First-principles data

| crystal | case | theory | remark | result |
|---|---|---|---|---|
| the aqueous cleavage of the Ti-O bond of TiF3-OTi(OH)3 (a cluster model of TiO2) by HF with H3O⁺ | 3 further explicit waters, etchant at 1 mol/L, its parts already together, a path on which the metal first binds the new group | ωB97M-V/SMD//B3LYP-D4 | this method missed its lab check; the change with temperature is unreliable; the metal has fewer neighbors than in many solids, so may react far more easily than its film; the metal may hold too few waters; ωB97M-V's barriers on metals are below measured ones; forms with a further bridge, which can be much lower, were left out | Gibbs energy barrier at 80 °C (largest rise from the reactants or any minimum reached first) 41.1 kJ/mol; log10 of the Eyring rate per bond in s⁻¹ (80 °C, 1 mol/L of preassociated etchant) 6.8 |
| the aqueous cleavage of the Ge-Ge bond of Ge(GeH3)(OH)2-GeH3 (a cluster model of germanium) by F⁻ | 3 further explicit waters, etchant at 1 mol/L, direct path with no adduct | ωB97M-V/SMD//B3LYP-D4 | this method missed its lab check; the change with temperature is unreliable; ωB97M-V's barriers for Ge and SiGe are far above those from measured etch rates | Gibbs energy barrier at 80 °C (largest rise from the reactants or any minimum reached first) 129.3 kJ/mol; log10 of the Eyring rate per bond in s⁻¹ (80 °C, 1 mol/L of etchant) -6.3 |
| aqueous cleavage of the Ge-O bond of GeH(GeH3)2-OH (a cluster model of germanium) by HF with H3O⁺ | associative mechanism, 3 additional explicit waters, preformed etchant complex at 1 mol/L | ωB97M-V/SMD//B3LYP-D4 | this method missed its lab check; the change with temperature is unreliable; rough, as its top isn't a saddle | Gibbs energy barrier at 80 °C (largest rise from the reactants or any minimum reached first) 19.3 kJ/mol; log10 of the Eyring rate per bond in s⁻¹ (80 °C, 1 mol/L of preassociated etchant) 10.0 |
| H₂PO₄⁻-mediated hydrolysis of the Si–O linkage in the SiO₂ model compound SiF₃-OSiH₃ under aqueous conditions | 3 additional explicit H₂O, etchant at 1 mol L⁻¹, associative reaction path | ωB97M-V/SMD//B3LYP-D4 | this method missed its lab check; the change with temperature is unreliable | Gibbs energy barrier at 80 °C (largest rise from the reactants or any minimum reached first, even off the path) 50.9 kJ/mol; log10 of the Eyring rate per bond in s⁻¹ (80 °C, 1 mol/L of etchant) 5.3; Gibbs energy barrier at 160 °C (largest rise from the reactants or any minimum reached first, even off the path) 58.1 kJ/mol; log10 of the Eyring rate per bond in s⁻¹ (160 °C, 1 mol/L of etchant) 6.0 |
| aqueous Si–Ge scission in a Si(GeH₃)(OH)₂-GeH₃ cluster used to model SiGe (H2O as the attacking species, F⁻ as the assisting anion) | 3 more waters included explicitly, 1 mol dm⁻³ etchant, proceeds directly with no adduct | ωB97M-V/SMD//B3LYP-D4 | this method missed its lab check; the change with temperature is unreliable; ωB97M-V's barriers for Ge and SiGe are far above those from measured etch rates | Gibbs energy barrier at 80 °C (largest rise from the reactants or any minimum reached first) 69.3 kJ/mol; log10 of the Eyring rate per bond in s⁻¹ (80 °C, 1 mol/L of etchant) 2.6 |
| reaction in water in which HO₂⁻ oxidizes the Ge-H bond of GeH(SiH₃)(OH)-H (a molecular model of SiGe) | stepwise oxidative pathway, 1 M etchant, 3 added explicit waters | ωB97M-V/SMD//B3LYP-D4 | this method missed its lab check; the change with temperature is unreliable; probably too high, as this functional overestimates saddles with a long O-O bond; ωB97M-V's barriers for Ge and SiGe are far above those from measured etch rates | Gibbs energy barrier at 80 °C (largest rise from the reactants or any minimum reached first) 122.8 kJ/mol; log10 of the Eyring rate per bond in s⁻¹ (80 °C, 1 mol/L of etchant) -5.3 |
| silicon nitride wet-etch step in which water, aided by H₃PO₄, cleaves the Si-N bond of the model cluster Si(NH₂)₃-NH₂ in aqueous solution | 3 additional explicit H₂O, etchant at 1 mol L⁻¹, associative reaction path | ωB97M-V/SMD//B3LYP-D4 | this method missed its lab check; the change with temperature is unreliable; ωB97M-V's Si-N barriers are far below those from measured etch rates | Gibbs energy barrier at 80 °C (largest rise from the reactants or any minimum reached first) 40.3 kJ/mol; Gibbs energy barrier at 160 °C (largest rise from the reactants or any minimum reached first) 44.4 kJ/mol |
| H₂F₃⁻ attack on a Si(OH)₃-OSiH₃ cluster representing SiO₂ with Si–O bond rupture in aqueous medium | 3 additional explicit H₂O, etchant at 1 mol L⁻¹, associative reaction path | ωB97M-V/SMD//B3LYP-D4 | this method missed its lab check; the change with temperature is unreliable | Gibbs energy barrier at 80 °C (largest rise from the reactants or any minimum reached first) 56.6 kJ/mol; log10 of the Eyring rate per bond in s⁻¹ (80 °C, 1 mol/L of etchant) 4.5 |
| aqueous cleavage of the Al-O bond of Al(OH)2(H2O)-OSi(OH)3 (a cluster model of a silicate of Al) by HO2⁻ (keeping its O-O bond) | extra explicit waters: 3, etchant: 1 M, path: new group binds to the metal first | ωB97M-V/SMD//B3LYP-D4 | this method missed its lab check; the change with temperature is unreliable; the metal has fewer neighbors than in many solids, so may react far more easily than its film; the metal may hold too few waters; ωB97M-V's barriers on metals are below measured ones; forms with a further bridge, which can be much lower, were left out | Gibbs energy barrier at 80 °C (largest rise from the reactants or any minimum reached first) 72.0 kJ/mol; log10 of the Eyring rate per bond in s⁻¹ (80 °C, 1 mol/L of etchant) 2.2 |
| Si–N bond scission by NH₄⁺/HF₂⁻ in water for the SiF₃-N(SiH₃)₂ cluster model of silicon nitride | associative mechanism, 3 additional explicit waters, preformed etchant complex at 1 mol/L | ωB97M-V/SMD//B3LYP-D4 | this method missed its lab check; the change with temperature is unreliable; rough, as its top isn't a saddle; ωB97M-V's Si-N barriers are far below those from measured etch rates | Gibbs energy barrier at 80 °C (largest rise from the reactants or any minimum reached first) 38.2 kJ/mol; log10 of the Eyring rate per bond in s⁻¹ (80 °C, 1 mol/L of preassociated etchant) 7.2 |
| aqueous cleavage of the As-O bond of As(OH)2-OAs(OH)2 (a cluster model of the native oxide of a III-V compound of As) by water | associative pathway in pure water, 3 extra explicit H2O | ωB97M-V/SMD//B3LYP-D4 | this method missed its lab check; the change with temperature is unreliable | Gibbs energy barrier at 80 °C (largest rise from the reactants or any minimum reached first) 90.9 kJ/mol; log10 of the Eyring rate per bond in s⁻¹ (80 °C, in pure water) -0.6; Gibbs energy barrier at 160 °C (largest rise from the reactants or any minimum reached first) 103.0 kJ/mol; log10 of the Eyring rate per bond in s⁻¹ (160 °C, in pure water) 0.5 |
| aqueous cleavage of the Si-H bond of SiH(SiH3)2-H (a cluster model of silicon) by water (helped by F⁻) | 3 additional explicit H₂O, etchant at 1 mol L⁻¹, associative reaction path | ωB97M-V/SMD//B3LYP-D4 | this method missed its lab check; the change with temperature is unreliable | Gibbs energy barrier at 80 °C (largest rise from the reactants or any minimum reached first) 126.3 kJ/mol; log10 of the Eyring rate per bond in s⁻¹ (80 °C, 1 mol/L of etchant) -5.8 |
| aqueous In(OH)F(H₂O)-OIn(OH)₂(H₂O) + H₃PO₄ reaction (In–O cleavage, In₂O₃ cluster model) | extra explicit waters: 3, etchant: 1 M, path: new group binds to the metal first | ωB97M-V/SMD//B3LYP-D4 | this method missed its lab check; the change with temperature is unreliable; the metal has fewer neighbors than in many solids, so may react far more easily than its film; the metal may hold too few waters; ωB97M-V's barriers on metals are below measured ones; forms with a further bridge, which can be much lower, were left out | Gibbs energy barrier at 80 °C (largest rise from the reactants or any minimum reached first) 47.8 kJ/mol; log10 of the Eyring rate per bond in s⁻¹ (80 °C, 1 mol/L of etchant) 5.8; Gibbs energy barrier at 160 °C (largest rise from the reactants or any minimum reached first) 49.3 kJ/mol; log10 of the Eyring rate per bond in s⁻¹ (160 °C, 1 mol/L of etchant) 7.0 |
| aqueous In(OH)₂(H₂O)-NHIn(OH)₂(H₂O) + H₃PO₄ reaction (In–N cleavage, InN cluster model) | extra explicit waters: 3, etchant: 1 M, path: new group binds to the metal first | ωB97M-V/SMD//B3LYP-D4 | this method missed its lab check; the change with temperature is unreliable; the metal has fewer neighbors than in many solids, so may react far more easily than its film; the metal may hold too few waters; ωB97M-V's barriers on metals are below measured ones; forms with a further bridge, which can be much lower, were left out | Gibbs energy barrier at 80 °C (largest rise from the reactants or any minimum reached first) 82.7 kJ/mol; log10 of the Eyring rate per bond in s⁻¹ (80 °C, 1 mol/L of etchant) 0.6; Gibbs energy barrier at 160 °C (largest rise from the reactants or any minimum reached first) 84.0 kJ/mol; log10 of the Eyring rate per bond in s⁻¹ (160 °C, 1 mol/L of etchant) 2.8 |
| the aqueous cleavage of the Ta-O bond of TaO(OH)2-OTaO(OH)2 (a cluster model of Ta2O5) by acid hydrolysis with H3O⁺ | 2 further explicit waters, etchant at 1 mol/L, hydrolysis | ωB97M-V/SMD//B3LYP-D4 | this method missed its lab check; the change with temperature is unreliable; the metal has fewer neighbors than in many solids, so may react far more easily than its film; the metal may hold too few waters; ωB97M-V's barriers on metals are below measured ones; forms with a further bridge, which can be much lower, were left out | Gibbs energy barrier at 80 °C (largest rise from the reactants or any minimum reached first) 69.8 kJ/mol; log10 of the Eyring rate per bond in s⁻¹ (80 °C, 1 mol/L of etchant) 2.5; Gibbs energy barrier at 160 °C (largest rise from the reactants or any minimum reached first) 71.8 kJ/mol; log10 of the Eyring rate per bond in s⁻¹ (160 °C, 1 mol/L of etchant) 4.3 |
| aqueous hydrolysis of the Si-N bond of Si(NH₂)₃-NH₂ (Si3N4 cluster model) assisted by ethylenediamine (EDA) | 3 additional explicit H₂O, etchant at 1 mol L⁻¹, associative reaction path | ωB97M-V/SMD//B3LYP-D4 | this method missed its lab check; the change with temperature is unreliable; ωB97M-V's Si-N barriers are far below those from measured etch rates | Gibbs energy barrier at 80 °C (largest rise from the reactants or any minimum reached first) 73.1 kJ/mol; log10 of the Eyring rate per bond in s⁻¹ (80 °C, 1 mol/L of etchant) 2.1 |
| the aqueous cleavage of the Si-N bond of Si(NHSiH3)(OSiH3)(OH)-NHSiH3 (a cluster model of silicon oxynitride) by acid hydrolysis with H3O⁺ | 3 further explicit waters, etchant at 1 mol/L, associative path | ωB97M-V/SMD//B3LYP-D4 | this method missed its lab check; the change with temperature is unreliable; ωB97M-V's Si-N barriers are far below those from measured etch rates | Gibbs energy barrier at 80 °C (largest rise from the reactants or any minimum reached first) 64.1 kJ/mol; log10 of the Eyring rate per bond in s⁻¹ (80 °C, 1 mol/L of etchant) 3.4; Gibbs energy barrier at 160 °C (largest rise from the reactants or any minimum reached first) 82.9 kJ/mol; log10 of the Eyring rate per bond in s⁻¹ (160 °C, 1 mol/L of etchant) 3.0 |
| hydrolysis of the Si–O bond in the SiO₂ cluster model Si(OH)₃-OSi(OH)₃ by H2O in aqueous solution | 1 further explicit water, in pure water, associative path | ωB97M-V/SMD//B3LYP-D4 | this method missed its lab check; the change with temperature is unreliable | Gibbs energy barrier at 80 °C (largest rise from the reactants or any minimum reached first) 118.5 kJ/mol; log10 of the Eyring rate per bond in s⁻¹ (80 °C, in pure water) -4.7; Gibbs energy barrier at 160 °C (largest rise from the reactants or any minimum reached first) 133.9 kJ/mol; log10 of the Eyring rate per bond in s⁻¹ (160 °C, in pure water) -3.2 |
| the aqueous cleavage of the Si-Si bond of SiF3-SiH3 (a cluster model of silicon) by HF | 3 further explicit waters, etchant at 1 mol/L, associative path | ωB97M-V/SMD//B3LYP-D4 | this method missed its lab check; the change with temperature is unreliable; a lower path may exist | Gibbs energy barrier at 80 °C (largest rise from the reactants or any minimum reached first) 111.3 kJ/mol; log10 of the Eyring rate per bond in s⁻¹ (80 °C, 1 mol/L of etchant) -3.6 |
| H₂PO₄⁻ attack on a MoO₂(OH)-OMoO₂OH cluster representing MoO₃ with Mo–O bond rupture in aqueous medium | extra explicit waters: 3, etchant: 1 M, path: new group binds to the metal first | ωB97M-V/SMD//B3LYP-D4 | this method missed its lab check; the change with temperature is unreliable; the vibrations don't confirm a saddle; the metal has fewer neighbors than in many solids, so may react far more easily than its film; the metal may hold too few waters; ωB97M-V's barriers on metals are below measured ones; forms with a further bridge, which can be much lower, were left out | Gibbs energy barrier at 80 °C (largest rise from the reactants or any minimum reached first) 35.4 kJ/mol; log10 of the Eyring rate per bond in s⁻¹ (80 °C, 1 mol/L of etchant) 7.6; Gibbs energy barrier at 160 °C (largest rise from the reactants or any minimum reached first) 36.4 kJ/mol; log10 of the Eyring rate per bond in s⁻¹ (160 °C, 1 mol/L of etchant) 8.6 |
| hydrolysis of the Si–O bond in the SiO₂ cluster model Si(OSiH₃)(OH)₂-OSiH₃ by H2O in aqueous solution | associative pathway in pure water, 3 extra explicit H2O | ωB97M-V/SMD//B3LYP-D4 | this method missed its lab check; the change with temperature is unreliable | Gibbs energy barrier at 80 °C (largest rise from the reactants or any minimum reached first) 101.6 kJ/mol; log10 of the Eyring rate per bond in s⁻¹ (80 °C, in pure water) -2.2; Gibbs energy barrier at 160 °C (largest rise from the reactants or any minimum reached first) 118.0 kJ/mol; log10 of the Eyring rate per bond in s⁻¹ (160 °C, in pure water) -1.3 |
| aqueous cleavage of the Ti-N bond of Ti(NH2)3-NHTi(NH2)3 (a cluster model of a nitrogen-rich nitride of Ti) by acid hydrolysis with H3O⁺ | 1 M etchant, +3 explicit H2O, hydrolytic cleavage | ωB97M-V/SMD//B3LYP-D4 | this method missed its lab check; the change with temperature is unreliable; the metal has fewer neighbors than in many solids, so may react far more easily than its film; the metal may hold too few waters; ωB97M-V's barriers on metals are below measured ones; forms with a further bridge, which can be much lower, were left out | Gibbs energy barrier at 80 °C (largest rise from the reactants or any minimum reached first) 50.7 kJ/mol; log10 of the Eyring rate per bond in s⁻¹ (80 °C, 1 mol/L of etchant) 5.4; Gibbs energy barrier at 160 °C (largest rise from the reactants or any minimum reached first) 51.2 kJ/mol; log10 of the Eyring rate per bond in s⁻¹ (160 °C, 1 mol/L of etchant) 6.8 |
| the aqueous cleavage of the Nb-O bond of NbO(OH)2-ONbO(OH)2 (a cluster model of Nb2O5) by H2O2 (keeping its O-O bond) | 3 further explicit waters, etchant at 1 mol/L, a path on which the metal first binds the new group | ωB97M-V/SMD//B3LYP-D4 | this method missed its lab check; the change with temperature is unreliable; the metal has fewer neighbors than in many solids, so may react far more easily than its film; the metal may hold too few waters; ωB97M-V's barriers on metals are below measured ones; forms with a further bridge, which can be much lower, were left out | Gibbs energy barrier at 80 °C (largest rise from the reactants or any minimum reached first) 15.8 kJ/mol; log10 of the Eyring rate per bond in s⁻¹ (80 °C, 1 mol/L of etchant) 10.5 |
| aqueous InCl₂(H₂O)-AsH₂ + H₃PO₄ reaction (In–As cleavage, InAs cluster model) | extra explicit waters: 3, etchant: 1 M, path: new group binds to the metal first | ωB97M-V/SMD//B3LYP-D4 | this method missed its lab check; the change with temperature is unreliable; the metal has fewer neighbors than in many solids, so may react far more easily than its film; the metal may hold too few waters; ωB97M-V's barriers on metals are below measured ones | Gibbs energy barrier at 80 °C (largest rise from the reactants or any minimum reached first) 74.4 kJ/mol; log10 of the Eyring rate per bond in s⁻¹ (80 °C, 1 mol/L of etchant) 1.9; Gibbs energy barrier at 160 °C (largest rise from the reactants or any minimum reached first) 92.1 kJ/mol; log10 of the Eyring rate per bond in s⁻¹ (160 °C, 1 mol/L of etchant) 1.9 |
| aqueous-phase H₂O₂ oxidation of the SiF₃-SiH₃ cluster model of Si at its Si-Si bond | stepwise oxidative pathway, 1 M etchant, 3 added explicit waters | ωB97M-V/SMD//B3LYP-D4 | this method missed its lab check; the change with temperature is unreliable | Gibbs energy barrier at 80 °C (largest rise from the reactants or any minimum reached first) 73.9 kJ/mol; log10 of the Eyring rate per bond in s⁻¹ (80 °C, 1 mol/L of etchant) 1.9 |
| the aqueous cleavage of the Ge-N bond of Ge(OH)3-NHGeH3 (a cluster model of germanium oxynitride) by HF | 3 further explicit waters, etchant at 1 mol/L, associative path | ωB97M-V/SMD//B3LYP-D4 | this method missed its lab check; the change with temperature is unreliable | Gibbs energy barrier at 80 °C (largest rise from the reactants or any minimum reached first) 41.5 kJ/mol; log10 of the Eyring rate per bond in s⁻¹ (80 °C, 1 mol/L of etchant) 6.7 |
| Si–H bond-breaking step for Si(OSiH₃)(SiH₃)₂-H + HF in aqueous solution (Si native oxide cluster model) | 3 additional explicit H₂O, etchant at 1 mol L⁻¹, associative reaction path | ωB97M-V/SMD//B3LYP-D4 | this method missed its lab check; the change with temperature is unreliable | Gibbs energy barrier at 80 °C (largest rise from the reactants or any minimum reached first) 81.6 kJ/mol; log10 of the Eyring rate per bond in s⁻¹ (80 °C, 1 mol/L of etchant) 0.8 |
| Ge–O bond rupture in Ge(OH)₃-OH on reaction with HF in aqueous medium | 3 additional explicit H₂O, etchant at 1 mol L⁻¹, associative reaction path | ωB97M-V/SMD//B3LYP-D4 | this method missed its lab check; the change with temperature is unreliable | Gibbs energy barrier at 80 °C (largest rise from the reactants or any minimum reached first) 49.5 kJ/mol; log10 of the Eyring rate per bond in s⁻¹ (80 °C, 1 mol/L of etchant) 5.5 |
| aqueous Si(NH₂)₃-NHBH₂ + H₃PO₄ reaction (Si–N cleavage, SiBN cluster model) | 3 additional explicit H₂O, etchant at 1 mol L⁻¹, associative reaction path | ωB97M-V/SMD//B3LYP-D4 | this method missed its lab check; the change with temperature is unreliable; probably overstates the barrier, as another protonated group would leave first; ωB97M-V's Si-N barriers are far below those from measured etch rates | Gibbs energy barrier at 80 °C (largest rise from the reactants or any minimum reached first) 99.7 kJ/mol; log10 of the Eyring rate per bond in s⁻¹ (80 °C, 1 mol/L of etchant) -1.9; Gibbs energy barrier at 160 °C (largest rise from the reactants or any minimum reached first) 100.3 kJ/mol; log10 of the Eyring rate per bond in s⁻¹ (160 °C, 1 mol/L of etchant) 0.9 |
| the aqueous cleavage of the Si-Si bond of Si(SiH3)(OH)2-SiH3 (a cluster model of silicon) by water (helped by NH3) | 3 further explicit waters, etchant at 1 mol/L, associative path | ωB97M-V/SMD//B3LYP-D4 | this method missed its lab check; the change with temperature is unreliable | Gibbs energy barrier at 80 °C (largest rise from the reactants or any minimum reached first) 63.3 kJ/mol; log10 of the Eyring rate per bond in s⁻¹ (80 °C, 1 mol/L of etchant) 3.5 |
| the aqueous oxidation of the Ge-Ge bond of GeH(SiH3)2-GeH3 (a cluster model of SiGe) by H2O2 | 3 further explicit waters, etchant at 1 mol/L, one-step oxidation | ωB97M-V/SMD//B3LYP-D4 | this method missed its lab check; the change with temperature is unreliable; B3LYP-D4 and ωB97M-V disagree, so the saddle may be misplaced; probably too high, as this functional overestimates saddles with a long O-O bond; ωB97M-V's barriers for Ge and SiGe are far above those from measured etch rates | Gibbs energy barrier at 80 °C (largest rise from the reactants or any minimum reached first) 194.4 kJ/mol; log10 of the Eyring rate per bond in s⁻¹ (80 °C, 1 mol/L of etchant) -15.9 |
| aqueous cleavage of the Hf-N bond of Hf(NH2)3-NHHf(NH2)3 (a cluster model of a nitrogen-rich nitride of Hf) by HCl | 3 additional explicit water molecules, 1 M preassociated etchant, incoming ligand binds to the metal first | ωB97M-V/SMD//B3LYP-D4 | this method missed its lab check; the change with temperature is unreliable; rough, as its top isn't a saddle; the metal has fewer neighbors than in many solids, so may react far more easily than its film; the metal may hold too few waters; ωB97M-V's barriers on metals are below measured ones; forms with a further bridge, which can be much lower, were left out | Gibbs energy barrier at 80 °C (largest rise from the reactants or any minimum reached first) 58.7 kJ/mol; log10 of the Eyring rate per bond in s⁻¹ (80 °C, 1 mol/L of preassociated etchant) 4.2 |